With GGA-PBEsol, we obtain for substitutional Fe on the Co site (FeCo) (8-fold site) in Ga₃Co₄Ge in P4/mmm, No. 123 (substituted fraction x = 1/16) (remark: doubtful: the average over energy may be far from the value at the Fermi level itself, and can even change the other way) a spin polarisation in the vicinity of the Fermi level of 11.24 %.